Simulation summary

At the MACE-MPA-0 (machine-learned potential) level, MgPt2Ni (Cmmm) (+4.5% shear strain between [010] and [100]) shows a total energy per atom referenced to zero strain of 8.631 meV/atom and a shearing stress of 4.259 GPa.